First-principles data

r2SCAN with HSE06 band edges predicts that Sb vacancy in Ba2LaSbO6 (space group R-3) (remark: further charges may be stable) has a transition level above valence band (+3/+2) of 1.27 eV, a transition level below conduction band (+3/+2) of 4.58 eV, a transition level above valence band (+2/+1) of 1.61 eV, a transition level below conduction band (+2/+1) of 4.24 eV, a transition level above valence band (+1/-1) of 2.03 eV and a transition level below conduction band (+1/-1) of 3.82 eV. HSE06 hybrid DFT gives the Ba$_{2}$SnS$_{3}$F$_{2}$ (111) surface (space group Pnma) (top layer half a plane of S, then half a plane of S, half a plane of Sn, half a plane of S and Sn, from the bulk band edges) an electron affinity of 3.2 eV.